Computed values

crystal, space group, case, method, theoretical smallest direct gap [eV]
full-Heusler TaFe2Al, #225, at 16 GPa, WC, 0.358
orthorhombic Al2S2BrI, #25, -, HSE06+D3, 2.683